DFT results

## gaseous LuBr2, name: lutetium dibromide
ωB97X-D3(BJ) results
center–ligand internuclear distance R(Lu–Br): 2.528 Å
θ(Br–Lu–Br): 134 °